Computed values

β-Si3N4(0001) surface terminated with 6.0 NH2 and 6.0 NH per nm², band of the antisymmetric N-H stretch of weakly hydrogen-bonded NH2 bonded to Si (2 modes per cell) at the reacting site before the step N-H* + SiH3(NiPr2) → N-SiH3* + HNiPr2, 1.5 nm² cell
functional: r²SCAN+rVV10
remark: not checked against measurements
infrared band strength per cell for out-of-plane polarisation: 7.4 km/mol

otherwise H-terminated Si(001)-(2×1) with rebonded SB steps, reaction SiH2Cl2(g) → SiHCl2* + H* (dissociative adsorption) at the two atoms of the upper terrace's last dimer (bare Si and bare Si), 4.73 nm² cell
functional: transition-state theory on HSE06-D3(BJ)//r²SCAN+rVV10 with a CCSD(T) cluster correction
remark: r2SCAN+rVV10 missed its lab check on barriers
log rate (base 10, s⁻¹ per free site) with the gas at 1 Torr as the initial state, at 400 °C: 0.2
log rate (base 10, s⁻¹ per free site) with the gas at 1 Torr as the initial state, at 600 °C: 0.5
log rate (base 10, s⁻¹ per free site) with the gas at 1 Torr as the initial state, at 800 °C: 0.7
log rate (base 10, s⁻¹ per free site) with the gas at 1 Torr as the initial state, at 1000 °C: 0.9
log10 of the rate constant in s⁻¹ from the adsorbed state at 400 °C: 8.2
log10 of the rate constant in s⁻¹ from the adsorbed state at 600 °C: 8.9

a-Al2O3-coated a-InGaZn4O7, O atom (bonded to 4 Zn at 1.91 to 2.10 Å; 6.5 Å into the amorphous InGaZn4O7 from the interface) in a stack
functional: PBEsol ΔSCF on HSE06 geometries
remark: atoms' shifts narrowly missed their lab check; one small model of the interface
O 1s core-electron binding energy shift (ΔCEBE), with the a-InGaZn4O7 interior average set to zero: 0.17 eV
O 1s binding-energy shift in the initial-state approximation, referenced to the mean line inside the amorphous InGaZn4O7 layer: 0.07 eV
O 1s binding-energy shift due to final-state effects (reference: average line inside the amorphous InGaZn4O7 film): 0.10 eV

cyclic C(C(CH2)(CH3))CHCHC(CH3)CHCH adsorbed on Ru(10-11)
functional: rev-vdW-DF2
remark: this method missed its lab check
surface binding energy of the adsorbate, Eb (negative if bound): -4.19 eV
formation energy (reference species: CH4(g), H2(g)): 5.77 eV

gas-phase dissociation SnH2Me2⁺ → SnH2Me + CH3⁺
functional: ωB97M-V//ωB97X-D3(BJ)
remark: not checked against measurements
0 K dissociation energy: 3.54 eV

Er-for-Li substitution at a (11-20)-plane 180° domain wall in the R3c phase of LiNbO3, the Y wall, charge +2, defect at (0.25, 0.25, 0.25) of the non-polar parent's rhombohedral cell, one defect per 82 Å² of wall
functional: HSE06 on r²SCAN+rVV10 geometries
remark: not checked against measurements; uncorrected for its images' field, which can attract the wall
defect–domain-wall binding energy (positive = attractive): 0.031 eV
abs(E_domain 1 − E_domain 2) of the defect: 0.001 eV

InGaZnO4 [P2/m], Li on Zn's site next to a vacancy of O, with its cations ordered, on the O site with 3 In + 1 Zn neighbours at a mean 2.12 Å, net spin 0 μB at charge +1 and 1 μB at charge 0, in a metastable form at charge +1
functional: DD-r²SCAN + one-dimensional multiphonon theory with HSE06 coupling
remark: one charge is never the lowest (negative U); from an extrapolated curve; other routes probably dominate; near or past the s-wave limit, so it only shows fast capture; such values missed their lab check badly, and real capture can be far faster
σn (direct multiphonon, 300 K, q = +1): 2.2e-12 cm²

CNH adsorbed on Si-terminated ZrSi2(021) (axes c < a < b)
functional: rev-vdW-DF2
d(C_ads–Si_surf), shortest: 1.79 Å
d(C_ads–Zr_surf), shortest: 2.26 Å
d(N_ads–Si_surf), shortest: 1.82 Å
d(N_ads–Zr_surf), shortest: 2.42 Å
C–N bond length in the adsorbate: 1.39 Å
N–H bond length in the adsorbate: 1.03 Å